Simulation summary

polar o-phase (Pca21) Hf0.5Zr0.5O2 (110) film with 8 layers of metal ions and vacuum on both sides, polar axis c, Hf and Zr in alternate planes, at -1.5% biaxial strain, bare
functional: one-shot HSE06 on r2SCAN+rVV10 orbitals and geometries
remark: not checked against measurements; the k-mesh can miss a band edge
electron affinity (from the bulk band edge, mean of both faces): 1.03 eV

t-ZrO2 (001) slab in vacuum (P42/nmc, 7 cation layers), indexed on a 3.6 × 3.6 × 5.2 Å cell, bare
functional: one-shot HSE06 on r2SCAN+rVV10 orbitals and geometries
remark: not checked against measurements; the k-mesh can miss a band edge
electron affinity (from the bulk band edge, mean of both faces): 3.05 eV

free-standing HfO2 slab (parent phase: monoclinic P21/c, orientation: (100), cation layers: 6), with 4 H2O taken up on each face per 27 Å² cell
functional: one-shot HSE06 on r2SCAN+rVV10 orbitals and geometries
remark: not checked against measurements; some molecules are loosely bound and turn easily; sensitive to the arrangement of H; the k-mesh can miss a band edge
electron affinity (from the bulk band edge, mean of both faces): 2.71 eV